[r2SCAN+rVV10] CrMnAsF (space group P4/nmm): calculated bandgap = 0.00 eV